First-principles data

rVV10 gives a two-dimensional (2D) nanosheet of SnGeBi4S8 (C2/m) (1-layer) an avg. NN distance r_NN of 2.776 Å, a vertical height h between the lowest and highest atoms of 10.04 Å, a lattice constant a of 4.057 Å and a b of 7.044 Å.
r2SCAN predicts that HfSnGe2O8 (I-4) has a formation energy of -2.33 eV per atom.
EAM (force field) gives Fe2Co6PdPtNi6 (I-42m) a cell volume per atom of 11.5 A^3/atom.
r2SCAN predicts that a sheet of PtSe2 (remark: doubtful: the average over energy may be far from the value at the Fermi level itself, and can even change the other way) has a density of electronic states g(E) within roughly 0.4 eV on either side of the Fermi level of 0.005 states/eV per atom.
PBEsol predicts that In_Sc in rock salt scandium mononitride (Fm-3m) (sublattice concentration 1/16) has a lattice constant a of 4.485 Å, a mean distance between the dopant and its 6 nearest neighbours of 2.304 Å and a ΔV_atom/V_atom of 0.841 %.
SCAN gives Sr_K in KNaSe (F-43m) (25% Sr doping) (remark: doubtful) a total spin magnetic moment of the cell of 0.481 μ_B and a maximum atom-resolved spin moment of 0.016 μ_B.
BLYP gives Sc3Ga5BAl3N12 (P31m) a calculated bandgap of 2.50 eV.
PBE gives a (100)-cut slab of MoPt (approximately 9 Å in thickness, {0001}-oriented with respect to the parent hexagonal axes) a work function of 5.12 eV.